When a surface Ru atom (bonded to O and 9 Ru, and to Cl of the adsorbate; 1.1 Å below the adsorbate-free surface's top heavy atom; one of 2 alike) beside reacted HCl (split into Cl (on Ru) and H (on Ru)) on Ru(0001)-(2×2) with 0.25 ML of O in hcp sites (coverage 0.99 per nm²) is calculated with r2SCAN ΔSCF on r2SCAN+rVV10 geometries (remark: other products may be lower), the Ru 3d5/2 binding energy (referenced to the Fermi level, calibrated to one measured line) is 280.12 eV, the ruthenium 3d5/2 core-electron binding energy shift (ΔCEBE) from the same level in the substrate is 0.13 eV, the initial-state contribution to the Ru 3d5/2 core-level shift relative to the substrate peak is 0.20 eV and the relaxation contribution to the Ru 3d5/2 chemical shift with respect to the substrate peak is -0.07 eV.
We ran r2SCAN ΔSCF on r2SCAN+rVV10 geometries on a surface Ru atom (bonded to H, 6 Al and 4 Ru, and to C of the adsorbate; 0.1 Å above the adsorbate-free surface's top heavy atom) beside reacted ZnEt2 (split into C2H5Zn (on Ru) and C2H5 (on Ru)) on bare RuAl(110) (coverage 1.00 per nm²) (remark: its lab check passed, but had no case like this; its calibration, in a metal, may not carry over; other products may be lower) and found that its Ru 3d5/2 binding energy (referenced to the Fermi level, calibrated to one measured line) is 278.75 eV.